Calculated properties

With DFT-LDA, we obtain for InGaNSb in No. 26 (under uniaxial strain of +2% in the [001] direction, other dimensions fixed) a DOS within ~0.2 eV of E_F of 0.131 states/eV per atom, an energy difference ΔE with respect to the unstrained lattice of 4.078 meV per atom and a uniaxial tensile stress (negative in compression) of 3.092 GPa.
Calculations on Zn7Cu3 in No. 5 with DFT (PBE) yield a DOS within ~0.2 eV of E_F of 0.248 states/eV per atom.